Calculated properties

1. otherwise H-terminated Ge(001)-(2×1), reaction GeH3CH3(g) → GeH2CH3* + H* (dissociative adsorption) at the two atoms of one dimer (bare Ge and bare Ge), 2.56 nm² cell: HSE06-D3(BJ)//r2SCAN+rVV10 with a ωB97M-V cluster correction (remark: not checked against measurements) adsorption energy of the reactant before it reacts (negative values mean binding) -0.60 eV, E_rxn (product vs. separated reactants) -1.99 eV
2. β-Si₃N₄(0001) with respective NH₂ and NH surface densities of 6.0 and 6.0 nm⁻², reaction N-SiH2(NHtBu)* + H → N-SiH2* + tBuNH2 (ligand's removal by a hydrogen atom; following N-H* + SiH2(NHtBu)2 → N-SiH2(NHtBu)* + tBuNH2; the grafted Si is bonded to one NH of the surface), 1.50 nm² cell: HSE06-D3(BJ)//r2SCAN+rVV10 with a CCSD(T) cluster correction (remark: not checked against measurements; no other adsorption site was searched) ΔE_ads of the pre-reaction complex (negative when bound) 0.03 eV
3. OH-terminated α-cristobalite SiO₂(101) with 4.9 OH nm⁻² as single silanols, reaction O-P(NMe2)2* + H2O → O-P(NMe2)(OH)* + HNMe2 (co-reactant's ligand exchange; following O-H* + P(NMe2)3 → O-P(NMe2)2* + HNMe2; the grafted P is bonded to one O of the surface), 1.63 nm² cell: HSE06-D3(BJ)//r2SCAN+rVV10 (remark: not checked against measurements) ΔE_ads of the pre-reaction complex (negative when bound) -0.77 eV, final-state energy with the by-product desorbed, referenced to the isolated reactants -0.03 eV, net energy change for adsorption plus surface reaction, starting from separated reactants and excluding product desorption -0.79 eV, gaseous product desorption energy 0.77 eV
4. GaAs (001) (clean, c(4x4) beta reconstruction), reaction In(CH3)3(g) → In(CH3)2* + CH3* (dissociative adsorption) at the two atoms of one dimer (bare As and bare As), the dimer is the middle one of its block, 1.28 nm² cell: rev-vdW-DF2//r2SCAN+rVV10 (remark: not checked against measurements) adsorption energy of the reactant before it reacts (negative values mean binding) -0.52 eV, E_rxn (product vs. separated reactants) -1.13 eV
5. adsorbate-free GaN(101̄0), etch step *GaCl + Cl2(g) → *GaCl-Cl + Cl (on 1 N), where Cl is shared with Ga (Cl2 splitting its Cl-Cl bond; once the site has reacted with 1 Cl2), 0.99 nm² cell: ωB97M-V//r2SCAN+rVV10 (remark: not checked against measurements) ΔE_ads before reaction (negative if bound) -0.35 eV
6. pristine monoclinic ZrO₂(001), etch step COF2(g) → COF (on 1 O and 1 Zr) + F (on 2 Zr), with the surface's Zr-O and Zr-O formed, and Zr-O parted (COF2 breaking its C-F bond), 1.07 nm² cell: r2SCAN+rVV10 (remark: not checked against measurements; the surface is metastable, as it has a lower form) ΔE_ads before reaction (negative if bound) -0.71 eV, product energy with respect to the separated reactants -3.76 eV
7. Si(100)-(2×1), with one H on each dimer atom, reaction Si-H* + Zr(NEtMe)4 → Si-NEtMe* + ZrH(NEtMe)3 (ligand's swap with surface hydrogen), 1.18 nm² cell: rev-vdW-DF2//r2SCAN+rVV10 (remark: not checked against measurements) ΔE_ads of the pre-reaction complex (negative when bound) -0.88 eV, final-state energy with the by-product desorbed, referenced to the isolated reactants 0.39 eV, net energy change for adsorption plus surface reaction, starting from separated reactants and excluding product desorption -0.52 eV, gaseous product desorption energy 0.91 eV
8. TiN(111), with a full layer of NH in the places of the next N, reaction N-TiCl3* + H → N-TiCl2* + HCl (ligand's removal by a hydrogen atom; following N-H* + TiCl4 → N-TiCl3* + HCl; the grafted Ti is bonded to one N and two NH of the surface), 0.93 nm² cell: rev-vdW-DF2//r2SCAN+rVV10 (remark: not checked against measurements) adsorption energy of the reactant before it reacts (negative values mean binding) -0.16 eV, energy change on going from the separated reactants to the separated products -1.75 eV, E_rxn with the gaseous product still adsorbed, relative to the separated reactants -2.18 eV, product desorption energy 0.43 eV
9. adsorbate-free anatase TiO₂(001), etch step CF3I(g) → CF3 (on 1 O and 1 Ti) + I (on 1 Ti), with the surface's Ti-O parted (CF3I breaking its C-I bond), 1.28 nm² cell: r2SCAN+rVV10 (remark: not checked against measurements; the surface is metastable, as it has a lower form) ΔE_ads before reaction (negative if bound) -0.86 eV, product energy with respect to the separated reactants -2.71 eV
10. bare (1̄11) surface of monoclinic HfO₂, reaction ZrCp(NMe2)3 → Zr(C5H5)(NMe2)2* + NMe2* (dissociative adsorption), 1.31 nm² cell: r2SCAN+rVV10 (remark: not checked against measurements; a more strongly bound state lies off this path) adsorption energy of the reactant before it reacts (negative values mean binding) -2.91 eV
11. otherwise bare GaN(101̄0), reaction NH3(g) + CH3* → NH2* + CH4(g) (exchange with a surface group; the molecule's H atom bonds to the surface group's C atom, and the rest of the molecule stays on the surface) at a surface Sc atom next to N, a neighbouring N bears H, 1.32 nm² cell: r2SCAN+rVV10 (remark: not checked against measurements) adsorption energy of the reactant before it reacts (negative values mean binding) -1.75 eV, energy change on going from the separated reactants to the separated products -2.01 eV, E_rxn with the gaseous product still adsorbed, relative to the separated reactants -2.38 eV, product desorption energy 0.37 eV
12. unpassivated clean InN(112̄0) surface, reaction NH3(g) → NH2* + H* (dissociative adsorption; NH2 goes to the In atom and H to the N atom) at two bonded surface atoms (bare In and bare N), 1.40 nm² cell: rev-vdW-DF2//r2SCAN+rVV10 (remark: not checked against measurements) adsorption energy of the reactant before it reacts (negative values mean binding) -1.41 eV, E_rxn (product vs. separated reactants) -1.18 eV
13. hydroxylated α-Al₂O₃(0001) with 15.3 bridging OH per nm², reaction O-H* + SnMe4 → O-SnMe3* + CH4 (first ligand exchange), 1.37 nm² cell: RPBE//r2SCAN+rVV10 (remark: not checked against measurements) ΔE_ads of the pre-reaction complex (negative when bound) 0.31 eV, final-state energy with the by-product desorbed, referenced to the isolated reactants 0.08 eV, ΔE from infinitely separated reactants to infinitely separated products for the best of the sites tested 0.07 eV, net energy change for adsorption plus surface reaction, starting from separated reactants and excluding product desorption 0.17 eV, gaseous product desorption energy -0.09 eV
14. otherwise H-terminated AlN(0001), reaction NH3(g) + C2H5* → NH2* + C2H6(g) (exchange with a surface group; the molecule's H atom bonds to the surface group's C atom, and the rest of the molecule stays on the surface) at a surface Al atom, H on three top atoms in four, a neighbouring Al bears H, 1.00 nm² cell: rev-vdW-DF2//r2SCAN+rVV10 (remark: not checked against measurements) adsorption energy of the reactant before it reacts (negative values mean binding) -2.35 eV, energy change on going from the separated reactants to the separated products -1.38 eV, E_rxn with the gaseous product still adsorbed, relative to the separated reactants -1.94 eV, product desorption energy 0.56 eV
15. fivefold-coordinated site on the α-AlF₃ (011̄2) surface, ligand transfer F* + TiCl4 → Cl* + TiFCl3, which hands Cl to a top Al atom (originally bonded to 5 F; already with 1 Cl in place of as many F), 1.92 nm² cell: r2SCAN+rVV10 (remark: not checked against measurements) ΔE_ads before reaction (negative if bound) -1.64 eV
16. hydroxylated β-Ga₂O₃ substrate, (010) face, OH site density 5.8 nm^-2 (terminal) and 5.8 nm^-2 (bridging), reaction O-H* + Ti(NMe2)4 → O-Ti(NMe2)3* + HNMe2 (first ligand exchange), 1.37 nm² cell: RPBE//r2SCAN+rVV10 (remark: not checked against measurements) adsorption energy of the reactant before it reacts (negative values mean binding) 1.03 eV, energy change on going from the separated reactants to the separated products -0.08 eV, E_rxn at the most stable site found (separated products vs. separated reactants) 0.76 eV, E_rxn with the gaseous product still adsorbed, relative to the separated reactants 0.64 eV, product desorption energy -0.72 eV